DFT results

single Cl adatom on the Hf(0001) surface | DFT-PBEsol | nearest-neighbor Hf distance at the saddle point of the minimum-barrier hop: 2.54 angstrom | perpendicular height at the transition state for the most favourable hop, referenced to the clean surface's highest atom: 1.89 angstrom | adatom local spin magnetic moment, magnitude, by Hirshfeld analysis at the saddle of the minimum-barrier hop: 0.00 Bohr magnetons